Calculated properties

Al10Ru2Mg (#63); r2SCAN meta-GGA; mean atoms-in-molecules (AIM) charge on Mg: 1.63 e; mean atoms-in-molecules (AIM) charge on Ru: -5.61 e; mean atoms-in-molecules (AIM) charge on Al: 0.96 e
C18H18N2 (#2); r2SCAN+rVV10; energy above hull (E_hull): 254 meV per atom; E_coh: 4.93 eV/atom; mass per unit volume: 1.27 g/cm^3
La2BaF8 (#12); r2SCAN meta-GGA; number of electrons in occupied 2p states per F atom: 5.6; occupied F 2p band center relative to the valence band maximum: -1.46 eV
BiHfSbO6 (P-31c); r2SCAN meta-GGA; number of electrons in occupied 5s states per Sb atom: 0.7; occupied Sb 5s band center relative to the valence band maximum: -8.26 eV; number of electrons in occupied 5p states per Sb atom: 1.0; occupied Sb 5p band center relative to the valence band maximum: -5.16 eV; number of electrons in occupied 2p states per O atom: 5.0; occupied O 2p band center relative to the valence band maximum: -2.98 eV
NpCe4O10 (#139); r2SCAN meta-GGA; magnitude of m_s(Np) with SOC: 2.44 μB; total m_s (with SOC): 2.84 μB per formula unit
C9H15BN8 (P-1); r2SCAN + spin-orbit coupling; SOC-induced valence-band spin splitting: 0.00 meV; spin-splitting parameter α of the valence band: 0.00 eV Å; spin splitting of the conduction band: 0.00 meV; linear spin-splitting coefficient of the conduction band: 0.00 eV Å
Al5IrZr (#123); r2SCAN meta-GGA; density of states at the Fermi level with spin-orbit coupling: 0.33 per eV per atom; E_coh with spin-orbit coupling: 4.96 eV/atom
SnRhY (#189); r2SCAN meta-GGA; reflectivity for light of wavelength 450 nm: 48 %; reflectivity for light of wavelength 550 nm: 48 %; reflectivity for light of wavelength 633 nm: 46 %; reflectivity for light of wavelength 650 nm: 45 %
Ga3CuPd4Sr2 (#115); r2SCAN meta-GGA; number of electrons in occupied 4p states per Ga atom: 2.3; occupied Ga 4p band center relative to the Fermi level: -2.73 eV
Ca4GeSe5 (#79); r2SCAN+rVV10 shifted to the HSE06 gap; long-wavelength limit of the optical refractive index n_∞: 2.55; ε_inf: 6.49; optical constant n at 589 nm: 2.77; long-wavelength birefringence: 0.011; birefringence Δn at 589 nm: 0.081; Abbe no.: 7.8
AcRu2Si2 (I4/mmm); r2SCAN meta-GGA; ε″ (interband, 3 eV): 9.6; ε″ (interband, 5 eV): 11
BiY3Li4Se8 (#166); r2SCAN meta-GGA; main component V_zz of the EFG tensor at Y: -0.54 ×10²¹ V/m²; (V_xx − V_yy)/V_zz at the Y site: 0.09; main component V_zz of the EFG tensor at Bi: -3.62 ×10²¹ V/m²; (V_xx − V_yy)/V_zz at the Bi site: 0.00; abs(C_Q) for Bi: 36.9 MHz; highest ν_NQR(Bi): 6.15 MHz